Calculated properties

At the HSE06 ΔSCF on r²SCAN+rVV10 geometries level, an O atom (bonded to C, and to Ga of the surface) of intact adsorbed acetic acid on clean GaN(101̄0) surface (surface coverage 1.01 nm⁻²) (remark: its lab check passed, but had no case like this; at best metastable, as a reacted form is lower) shows an O 1s BE (vs. E_vac of the adsorbate-free surface, one-point calibration to experiment) of 535.13 eV. According to r²SCAN on r²SCAN+rVV10 geometries, intact adsorbed HfF4 on α-cristobalite SiO₂(101) with OSiMe3 and OH coverages of 2.4 and 2.4 nm⁻² (surface coverage 0.61 nm⁻²) (remark: one of several forms of this termination) has an adsorption-induced vacuum level shift ΔE_vac (relative to the surface without adsorbate) of 0.40 eV. According to PBE0-D3(BJ)/SMD//B3LYP-D4, Zr–N bond cleavage in ZrF₃-NHZr(OH)₃ (a cluster model of the oxidized zirconium nitride surface) by F⁻ in aqueous solution (microsolvated by 3 extra waters, 1 mol/L etchant, metal binds the entering ligand first) (remark: this method missed its lab check; the change with temperature is unreliable; the metal has fewer neighbors than in many solids, so may react far more easily than its film; the metal may hold too few waters; ωB97M-V's barriers on metals are below measured ones; forms with a further bridge, which can be much lower, were left out) has a log10 of the reaction rate per bond in 1/s from the Eyring equation at 80 °C with 1 M etchant of 1.1. According to PBE0-D3(BJ), gaseous SiF has an electric dipole moment of 0.84 D, an orbital energy of the HOMO of -5.03 eV, a computed HOMO–LUMO gap of 2.22 eV, a zero-point correction of 5.0 kJ/mol, an absolute entropy at 298 K (standard state) of 226 J/(mol K) and a harmonic frequency of the mode with the highest IR intensity of 842 cm^-1. At the transition-state theory on HSE06-D3(BJ)//r²SCAN+rVV10 level, the reaction H(g) + CH3* → CH2* + H2(g) (abstraction by a radical) at a surface C atom at a step's edge on stepped 4H-SiC(0001) surface with bilayer steps, H-terminated except at the reaction site (with an H-terminated C neighbour, 2.62 nm² supercell) (remark: r2SCAN+rVV10 missed its lab check on barriers) shows a log10 of the number of barrier crossings per second per free site from the gas at 1 Torr, 1100 °C of 4.5, a log10 of the number of barrier crossings per second per free site from the gas at 1 Torr, 1350 °C of 4.7 and a log10 of the number of barrier crossings per second per free site from the gas at 1 Torr, 1600 °C of 4.8. At the r2SCAN level, Bi-substituted Ge (Fd-3m, dopant site fraction 3.12%, dopant density 1.4×10²¹ cm⁻³) (non-SOC calculation, ordered array of neutral impurities, host at its undoped r2SCAN lattice constants, conduction band edge defined at L) (remark: not checked against measurements; the Fermi level is uncertain; the sampled k-points may miss some valleys) shows an E_F − E_CBM of 0.499 eV. At the transition-state theory on HSE06-D3(BJ)//r²SCAN+rVV10 level, the reaction Si-H* + SiH3Cl → Si-SiH3* + HCl on Si(110) slab with one H adsorbed on each Si atom of the top layer (1.25 nm² surface unit cell, gas-phase pressure of 10 Pa) (remark: r2SCAN+rVV10 missed its lab check on sticking probabilities; with estimated vibrations) shows a decadic logarithm of the rate coefficient in s⁻¹ for reaction out of the adsorbed state at 250 °C of -9.4. At the r²SCAN-D4/SMD//B3LYP-D4 level, the aqueous cleavage of the Si-F bond of Si(OSiH3)3-F (a cluster model of fluorinated SiO2) by H3PO4 (with 3 extra explicit water molecules and 1 M etchant, via an associative route) (remark: this method missed its lab check; the change with temperature is unreliable) shows a log10 of the reaction rate per bond in 1/s from the Eyring equation at 80 °C with 1 M etchant of 1.5 and a log10 of the reaction rate per bond in 1/s from the Eyring equation at 160 °C with 1 M etchant of 1.3. According to CCSD(T)//ωB97X-D3(BJ), the gas-phase dissociative electron attachment e⁻ + Si(vinyl)4 → Si(vinyl)3 + C2H3⁻ (remark: not checked against measurements) has a thermochemical threshold E_th(0 K) of 3.46 eV. At the r²SCAN with semicore states level, a Zn atom (bonded to 5 O at 1.96 to 2.21 Å) in amorphous In-Ga-Zn oxide (In:Ga:Zn = 3:1:2) (defect-free, quenched sample 4) (remark: such values missed their lab check; a learned potential made the glass) shows a ⁶⁷Zn NMR quadrupolar coupling parameter C_Q of -19.8 MHz. According to r2SCAN, 3.12 cat.% Al + 3.12 cat.% Ga co-doped tetragonal ZrO₂ (P42/nmc) with compensating O vacancies on 1.56% of O sites (σ = 0, single SQS configuration, Zr₃₀AlGaO₆₃) (remark: not checked against measurements) has a smallest pseudocubic lattice constant of 5.079 Å, a middle pseudocubic lattice parameter of 5.079 Å and a longest edge of the pseudocubic cell of 5.219 Å. According to ωB97M-V//ωB97X-D3(BJ), the removal of one fluorine atom from an isolated HfF₃(NH₂) molecule to leave HfF₂(NH₂) (remark: not checked against measurements) has an energy required to break the bond at T = 0 K of 6.93 eV.